Computed values

Formula	Case	Theory	Remark	Harmonic wavenumber of the band's lowest mode [cm-1]	Harmonic wavenumber of the band's highest mode [cm-1]	Harmonic wavenumber (as seen by a field normal to the surface) [cm-1]	Harmonic wavenumber (as seen by a field parallel to the surface) [cm-1]
SiO2(101) (α-cristobalite, 4.9 single silanols/nm²)	band of the antisymmetric deformation of CH3 bonded to N (12 modes per cell) at the reacting site before the step O-Mo(NMe2)3* → O-MoH(NMe2)2* + MeN=CH2 (earlier: Mo(NMe2)4 binds at O-H and loses NMe2 as HNMe2), slab model with a cell area of 1.6 nm²	r2SCAN+rVV10	such values missed their lab check in r2SCAN+rVV10	1450	1504	1485	1471